Simulation summary

[r2SCAN+rVV10] Co2Ag2Si3Ge (Pm) (remark: doubtful: it includes the strain energy of another functional's geometry): excess enthalpy over a mechanical mixture of Pmc21 CoAgSi2 and Pmc21 CoAgGe2 = -2.553 meV per atom